| crystal | space group | system | method | remark | result |
|---|---|---|---|---|---|
| AgKCl3 | C2/c | neutral Ag-site vacancy, 30-atom simulation cell | vdW-DF | doubtful | total spin moment m_s of the cell 1 μ_B; largest local magnetic moment (spin contribution) 0.151 μ_B |
| Chevrel-phase BiMo6Se8 | - | substitutional Br on the Se site (4-fold site), 1 out of 16 | DFT (r2SCAN) | doubtful: the cells may differ in a second way, such as a distortion that only some of them made, so their differences needn't come from the stated change | electronic DOS in a window of about ±0.4 eV centered on the Fermi energy 0.312 states/eV per atom |